First-principles data

Crystal; Symmetry; Case; Functional; Longest Si bond length in the first coordination shell [Å]
Hf3Ni2Si3; Cmcm; +1.5% biaxial strain in the (001) plane; LDA; 2.810
MgSiO3; Pbcn; -; LDA; 1.668